## Cs2SrSn2Se4 (C2/m), (010) surface, 4.2 Å film
HSE06 results
remark: doubtful: the cells may differ in a second way, such as a distortion that only some of them made, so their differences needn't come from the stated change
calculated band gap Eg: 1.81 eV

## AuCa₅Zn₄ (110) surface (P4/mmm, no. 123), 10.2 Å film
r²SCAN+D3(BJ)-ATM results
N(E) within ~0.2 eV of EF: 0.792 states/eV per atom

## Al₄Mo (Cm, no. 8), Sn_Mo defect (10-fold site), 1 in 6
HISS results
N(E) within ~0.4 eV of EF: 0.161 states/eV per atom

## C₃MoTaTi (010) surface (C2/m, no. 12), 9.3 Å film
PBEsol results
N(E) within ~0.2 eV of EF: 0.516 states/eV per atom

## gamma′-Co₃Ti, Ga_Co defect, 1 in 24
PBEsol results
substitution energy E_sub: -0.92 eV

## SiTaTe (P4/nmm, no. 129), Se_Te defect, 1 in 8
MACE-MPA-0 (machine-learned potential) results
remark: doubtful: it includes the strain energy of another functional's geometry
substitution energy E_sub: -0.45 eV

## Rh₃V (Pm3̄m, no. 221), Y_V defect, 1 in 8
r²SCAN+SOC results
remark: doubtful: it includes the strain energy of another functional's geometry
substitution energy E_sub: -0.24 eV

## PtY₂ (Pnma, no. 62), Al_Pt defect, 1 in 8
r2SCAN results
a: 7.165 Å
b-axis lattice constant: 4.815 Å
unit-cell parameter c: 8.859 Å
doped-site bond distance d_avg, averaged over the 7 nearest neighbours: 3.083 Å
atomic volume change ΔΩ/Ω0: 1.147 %

## CuPdSc (100) surface (Cmcm, no. 63), 6.4 Å film
r2SCAN results
N(E) within ~0.2 eV of EF: 0.494 states/eV per atom

## C₂Mg (P4₂/mnm, no. 136), Re_Mg defect, 1 in 16
mBEEF results
total spin magnetic moment of the cell: 0.999 Bohr magnetons
highest spin magnetic moment among all atomic sites: 0.764 Bohr magnetons

## Sb2Se2Te (R3m), Mg substituting for Sb (next to 3 Se and 3 Te), 1 in 14
HSE06+D3(BJ) results
calculated widest gap in the density of states around EF: 0.546 eV
calculated occupied-unoccupied gap: 0.000 eV

## Ba₅Ga₅Si (P6̄m2, no. 187), Sn_Si defect, 1 in 4
r2SCAN results
substitution energy E_sub: -1.15 eV

## BaCaSb (100) surface (P4/nmm, no. 129), 12.3 Å film
r2SCAN results
N(E) within ~0.2 eV of EF: 0.984 states/eV per atom

## Fe₄NbPt₅ (P4/mmm, no. 123)
PBEsol results
ΔEf: -0.29 eV atom⁻¹

## Ca₃GaIn, (001)-oriented film, about 8 Å thick ({110} on the underlying tetragonal axes), with Li for the outermost Ca
MS-B86bl results
work function Φ: 3.51 eV

## AgAlSe₂ (P4̄m2, no. 115), neutral Ag_Se defect, 32-atom cell
optB86b-vdW results
remark: doubtful: the moment doesn't fit the electron count, so bands are partly filled on this k-mesh
total spin magnetic moment of the cell: 0.852 Bohr magnetons
highest spin magnetic moment among all atomic sites: 0.089 Bohr magnetons

## Ge₇Si₂Sn₃ (Cm, no. 8), neutral V_Ge defect (site 5 of 7), 36-atom cell
r2SCAN results
average outward breathing displacement of the defect's nearest neighbours: -0.519 Å
maximum host-atom displacement: 2.156 Å

## AlHfLiPt (F4̄3m, no. 216), Zn_Al defect, 1 in 8
optB88-vdW results
remark: doubtful
total spin magnetic moment of the cell: 0.272 Bohr magnetons
highest spin magnetic moment among all atomic sites: 0.022 Bohr magnetons

## H₂SSeY₂ (P3̄m1, no. 164), neutral V_H defect, 54-atom cell
PBEsol results
total spin magnetic moment of the cell: 1 Bohr magnetons
highest spin magnetic moment among all atomic sites: 0.067 Bohr magnetons

## AcHO₂ (P2₁, no. 4)
PBEsol results
remark: doubtful
hole conductivity effective mass (directional harmonic mean): 1.748 mₑ

## Cu2Sb-type AlGeMn (P4/nmm, no. 129), Cr_Mn defect, 1 in 8
PBEsol results
N(E) within ~0.4 eV of EF: 0.475 states/eV per atom
spin polarization near the Fermi level: -27.90 %
total spin magnetic moment of the cell: 15.22 Bohr magnetons
highest spin magnetic moment among all atomic sites: 1.969 Bohr magnetons

## Si₄Ti₃Zr₂ (010) surface (P2₁/c, no. 14), 13.5 Å film
r²SCAN+SOC results
N(E) within ~0.2 eV of EF: 0.684 states/eV per atom

## H₆Li₄Os (R3̄c, no. 167), neutral V_Os defect, 44-atom cell
LDA results
total spin magnetic moment of the cell: 2 Bohr magnetons
highest spin magnetic moment among all atomic sites: 0.536 Bohr magnetons

## LaIn, (110) film, about 14 Å thick, with Cd for the outermost In
PBEsol results
avg. NN distance rNN: 3.311 Å
separation of the outermost nuclei along the surface normal: 10.91 Å
minimum distance d_min from a substitution site to any atom in the rest of the slab: 3.315 Å